Q: What does LDA give for monoclinic Ga2Mn2Sc2C (C2/m) (P = 5 GPa)?
A: The DOS within ~0.2 eV of E_F is 0.584 states/eV per atom.

Task: estimate the GGA-PBEsol result for rhombohedral Fe2S3 (R-3).
Answer: magnetic moment per atom 0.35 Bohr magnetons per atom

Q: What does SevenNet-l3i5 (machine-learned potential) give for tetragonal UPS (P4/nmm)?
A: The bulk modulus B is 81 GPa.

Task: estimate the r²SCAN result for tetragonal Ni4Pd3Fe (I4/mmm).
Answer: frequency of the lowest Γ-point optical mode (negative values denote imaginary frequencies) 111.6 cm-1